First-principles data

When monoclinic Cs2SrZn2Se4 [#12] is calculated with HSE06 hybrid DFT, the computed smallest direct gap is 2.783 eV.

When the monoclinic SnTiO3(010) surface [#11] (5.6 Å film) is calculated with HSE06 hybrid DFT, the mean distance to the nearest neighbour is 1.867 Å, the distance between the film's outermost nuclei is 4.458 Å and the shortest distance between two atoms is 1.739 Å.

When the orthorhombic Pb2SnS3(010) surface [#44] (8.8 Å film) is calculated with DFT (PBEsol), the ionization potential is 3.69 eV.

We ran r2SCAN meta-GGA on a neutral Ta vacancy (V_Ta) (site 2 of 5) in monoclinic Zr3Ta5C8 [#8] (48-atom cell, from the pure elements) and found that its defect formation energy is 5.76 eV.

When hexagonal Y2NiGe3 [#191] is calculated with TM, the density of states within about 0.4 eV of the Fermi level is 0.388 states/eV per atom.

We ran MACE-MPA-0 (machine-learned potential) on the tetragonal SrZrPd2(110) surface [#123] (9.6 Å film) and found that its surface energy is 0.72 J/m².

When a neutral Pd vacancy (V_Pd) (next to 6 Ba and 1 Rh) in rhombohedral Ba6RhPd2Au [#146] (30-atom cell, from the pure elements) is calculated with PET-OMAD-S (machine-learned potential), the defect formation energy is 0.62 eV.

When Pb substituting for Sb in Hf4SbAs2P [P-6m2] (1 in 4) is calculated with HSE06 hybrid DFT, the density of states within about 0.4 eV of the Fermi level is 0.248 states/eV per atom.

When hexagonal Mg6ZnIn2 [#189] is calculated with HSE06 hybrid DFT, the density of states within about 0.4 eV of the Fermi level is 0.344 states/eV per atom.

We ran rVV10 on Ir3Si [I4/mcm] (remark: doubtful: the average over energy may be far from the value at the Fermi level itself, and can even change the other way) and found that its density of states within about 0.4 eV of the Fermi level is 0.600 states/eV per atom.

We ran DFT (PBEsol) on tetragonal Sc2LiAl2 [#127] and found that its computed band gap is 0.00 eV.

When the (101) surface of MgHf4In5 [P4/mmm] (9.2 Å film) is calculated with HSE06 hybrid DFT (remark: doubtful: it includes the strain energy of another functional's geometry), the surface energy is 1.43 J/m².

When the (110) surface of Mg3Au2In [Pmc21] (4.0 Å film) is calculated with HSE06 hybrid DFT, the computed band gap is 0.00 eV.

When the orthorhombic Mg2Rh3Si(010) surface [#65] (6.3 Å film) is calculated with DFT (PBEsol), the surface energy is 1.99 J/m².

When the orthorhombic Fe3Co2Pt4Ni(110) surface [#25] (6.4 Å film) is calculated with HSE06 hybrid DFT (remark: doubtful: it includes the strain energy of another functional's geometry), the surface energy is 1.73 J/m².

We ran DFT-LDA on Zn replacing Ni (Zn_Ni) (6-fold site) in CaCu5-type LaNi5 (10% Zn) and found that its density of states within about 0.4 eV of the Fermi level is 1.039 states/eV per atom, its net spin moment of the cell is 0.002 μB, its largest spin moment on one atom is 0.001 μB and its spin polarisation near the Fermi level is -6.59 %.

We ran r2SCAN+D3(BJ)-ATM on beta-Ba2TiO4 and found that its computed widest gap near the Fermi level is 4.795 eV and its computed gap between filled and empty levels is 4.795 eV.

We ran N12 on Ti5GaSb2 [I4/mcm] and found that its computed band gap is 0.00 eV.

When the (10-10) surface of Cd5ZnTe6 [P31m] (6.8 Å film) is calculated with r2SCAN meta-GGA, the electron affinity is 3.43 eV.

We ran r2SCAN+rVV10 on Co substituting for Ni in FeNiSe4 [C2/m] (1 in 6) and found that its lattice constant a is 12.07 Å, its lattice constant b is 3.525 Å, its lattice constant c is 6.136 Å, its mean distance from the doped site to its 6 nearest neighbours is 2.368 Å and its change in volume per atom is 0.543 %.

When the tetragonal Ti3Cu2(110) surface [#139] (6.5 Å film) is calculated with BEEF-vdW, the computed band gap is 0.00 eV.

When the trigonal TiMo3Ga2C2(11-20) surface [#156] (7.6 Å film) is calculated with r2SCAN meta-GGA, the work function is 3.86 eV.

We ran DFT (PBEsol) on Si replacing Al (Si_Al) (next to 8 Al and 2 Ga) in orthorhombic AlGa [#38] (1 in 15) and found that its substitution energy is 0.24 eV.

We ran DFT-LDA on Cr3CN [Cmcm] (remark: doubtful: it includes the strain energy of another functional's geometry) and found that its energy of formation is -0.45 eV per atom.